Compound, Space group, Theory, Computed band gap [eV]
GdSn3N5, Cmcm, PBE, 1.0